{"formula": "the gas-phase reaction SiH2F2 → SiF2 + H2", "xc": "rev-vdW-DF2//PBE0-D3(BJ)", "remark": "the same calculation in ωB97M-V missed its lab check on main-group barriers", "enthalpy of activation at 298 K for a single step [kJ/mol]": 316.7}
{"formula": "gas-phase abstraction SiH(N(CH3)2)3 + OH → Si(N(CH3)2)3 + H2O", "xc": "ωB97M-V//ωB97X-D3(BJ)", "remark": "this method missed its lab check on activation energies", "enthalpy of activation at 298 K (doublet pathway, from separated reactants) [kJ/mol]": -14.8}
{"formula": "gas-phase abstraction Ru(cymene)(tmm) + H → Ru(cyclo[C(C(CH3)2)CHCHC(CH3)CHCH])(tmm) + H2", "case": "cymene: p-cymene, tmm: trimethylenemethane", "xc": "PBE0-D3(BJ)//ωB97X-D3(BJ)", "remark": "the same calculation in ωB97M-V missed its lab check on activation energies", "enthalpy of activation at 298 K (doublet pathway, from separated reactants) [kJ/mol]": 0.1}
{"formula": "the gas-phase reaction Ru(iPr-amd)3 + H2O → Ru(OH)(iPr-amd)2 + HiPr-amd", "case": "iPr-amd: N,N'-diisopropylacetamidinato", "xc": "ωB97M(2)//PBE0-D3(BJ)", "remark": "not checked against measurements; the saddle lies below the separated products; the barrier from the reactants' complex may be much higher", "H_TS − ΣH(separated reactants) at 298 K, one step [kJ/mol]": 64.4}
{"formula": "gas-phase reaction Pd(acac)2 + HF → PdF(acac) + Hacac", "case": "acac: acetylacetonato", "xc": "CCSD(T)//PBE0-D3(BJ)", "remark": "not checked against measurements; the saddle lies below the separated products; the barrier from the reactants' complex may be much higher", "H_TS − ΣH(separated reactants) at 298 K, one step [kJ/mol]": 74.3}
{"formula": "gas-phase reaction Co(acac)3 + NH3 → Co(NH2)(acac)2 + Hacac", "case": "acac: acetylacetonato", "xc": "ωB97M-V//PBE0-D3(BJ)", "remark": "not checked against measurements; the saddle lies below the separated products; the products need a change of spin; a lower saddle may have been missed; the barrier from the reactants' complex may be much higher", "H_TS − ΣH(separated reactants) at 298 K, one step [kJ/mol]": 112.5, "Gibbs free energy of activation at 298 K and 1 bar (one step, relative to separated reactants) [kJ/mol]": 154, "Gibbs free energy of activation at 500 K and 1 bar (one step, relative to separated reactants) [kJ/mol]": 182, "Gibbs free energy of activation at 700 K and 1 bar (one step, relative to separated reactants) [kJ/mol]": 210}
{"formula": "gas-phase reaction TiCp(OMe)3 + HF → TiF(OMe)3 + CpH", "xc": "ωB97M-V//PBE0-D3(BJ)", "remark": "not checked against measurements; the barrier from the reactants' complex may be much higher", "H_TS − ΣH(separated reactants) at 298 K, one step [kJ/mol]": 48.6, "Gibbs free energy of activation at 298 K and 1 bar (one step, relative to separated reactants) [kJ/mol]": 92, "Gibbs free energy of activation at 500 K and 1 bar (one step, relative to separated reactants) [kJ/mol]": 122, "Gibbs free energy of activation at 700 K and 1 bar (one step, relative to separated reactants) [kJ/mol]": 152}
{"formula": "the gas-phase reaction Hf(vinyl)4 → HfH(vinyl)3 + C2H2", "xc": "CCSD(T)//ωB97M-V", "remark": "not checked against measurements; the saddle lies below the separated products", "ΔH‡ (298 K), one step [kJ/mol]": 169.9}